| Compound | Symmetry | System | Theory | Remark | Result |
|---|---|---|---|---|---|
| neodymium-doped HfO₂ in the polar Pca2_1 phase, Nd on 6.25% of cation sites with compensating V_O on 1.56% of O sites | - | (111) film at +2% biaxial strain, one quasi-random Hf30Nd2O63 cell | DFT (PBEsol) | not checked against measurements | unit-cell edge length a 5.296 Å; b-axis length 5.086 Å; lattice constant c 5.112 Å |
| amorphous quaternary In-Al-Zn-O oxide, In:Al:Zn = 3:1:2 by atom count | - | - | HISS | a learned potential made the glass; not checked against measurements; larger cells give narrower gaps | calculated bandgap with tail states included 3.36 eV |
| splitting of surface-bound SiHN(C(CH₃)(NCH₃))(CH₃) into surface-bound SiN(C(CH₃)(NCH₃))(CH₃) and one hydrogen adatom on the (111) face of rhodium | - | - | harmonic transition-state theory on rev-vdW-DF2 | this method missed its lab check on barriers; no saddle, as the path falls straight to the products | log10(kf/s⁻¹) at 200 °C 12.1; log10(kf/s⁻¹) at 300 °C 12.2; log10(kf/s⁻¹) at 400 °C 12.3; log10(k_rev/s⁻¹) at 300 °C, per site at unit coverages 9.9 |
| Rh₂Si | Pnma | (102) face, outer planes as cut: Rh/Rh/Rh/Si at depths of 0.0/0.4/0.9/1.1 Å, axes: 5.5 × 3.9 × 7.4 Å | optB88-vdW//rev-vdW-DF2 | not checked against measurements | surface energy γ (at mid-range chemical potentials) 2.08 J m⁻² |
| InGaZnO₄ (amorphous) | - | O atom (bonded to 3 Ga; 3.55 Å from the defect) at interstitial H (charge +1; as a hydroxyl; nearest metals Ga at 2.4 Å, Zn at 2.5 Å, In at 2.7 Å, Ga at 2.8 Å and In at 3.1 Å) | LAK on r2SCAN geometries | such values missed their lab check; a learned potential made the glass | C_Q (e²qQ/h) of ¹⁷O 5.39 MHz |
| gas-phase bond fission of AlCl₂ yielding AlCl + Cl | - | - | B2GP-PLYP-D3(BJ)//ωB97X-D3(BJ) | not checked against measurements | D_0 2.99 eV |
| bare Mo(110) | - | MoF6 adsorbed, 1.12 nm² cell | r2SCAN+rVV10 | - | adsorption energy of the intact molecule, negative when bound -3.39 eV |
| freestanding (111)-oriented ZrO₂ thin film 5 cation layers thick, cut from the ferroelectric orthorhombic Pca2_1 phase | - | polar axis c, with 3 NH3 taken up on each face per 46 Å² cell | r2SCAN+rVV10 | not checked against measurements | average cation Bader charge in cation layer 1 (counted from the positive polar surface) 2.65 e; average cation Bader charge in cation layer 2 (counted from the positive polar surface) 2.68 e; average cation Bader charge in cation layer 3 (counted from the positive polar surface) 2.68 e; average cation Bader charge in cation layer 4 (counted from the positive polar surface) 2.68 e; average cation Bader charge in cation layer 5 (counted from the positive polar surface) 2.66 e |
| reaction Ru(cyclo[CCHCHCHCH])(Cp)* → Ru(Cp)* + cyclo[CCHCHCHCH]* on Ru(0001) | - | - | r2SCAN+rVV10//rev-vdW-DF2 | the same calculation in rev-vdW-DF2 missed its lab check | activation energy from the adsorbed reactant 0.83 eV |
| (0001) surface of β-Si₃N₄ covered by 6.0 NH₂ and 6.0 NH per nm² | - | reaction N-H* + SiH(NMe2)3 → N-SiH(NMe2)2* + HNMe2 (first ligand exchange), 1.50 nm² cell | ωB97M-V//r2SCAN+rVV10 with a CCSD(T) cluster correction | r2SCAN+rVV10 missed its lab check on barriers | Ea (relative to the adsorbed state) 1.57 eV; relative energy of the transition state (zero = separated reactants) 0.90 eV; reverse activation energy from the adsorbed products 1.86 eV; maximum uphill energy along the full pathway through desorption, from any state to any later one 1.57 eV |
| Ti₅Si₃ | P6₃/mcm | paired Ti and Si vacancies | DFT (PBEsol) | not checked against measurements | complex binding energy (Si vacancy and Ti vacancy, isolated defects minus complex) 0.50 eV |
| elementary step Al(CH₃CH(CH₂)CH₃)2F* → Al(CH₃CH(CH₂)CH₃)F* + CH₃CH(CH₂)CH₃* on the Al termination of γ-TiAl(110) | - | - | rev-vdW-DF2 | this method missed its lab check | activation energy from the adsorbed reactant 0.12 eV; ETS relative to the gas-phase reactant -1.58 eV |